compound, symmetry, functional, density of states within about 0.4 eV of the Fermi level [states/eV per atom]
VNiGe, No. 62, DFT (LDA), 0.818